Computed values

When the (105) surface of Ag8In3 (P21/m) is calculated with r2SCAN, the surface energy per unit area is 0.74 J/m².
We ran r2SCAN on Zr4CoCu (111) (I422, tetragonal) and found that its surface energy per unit area is 1.87 J/m².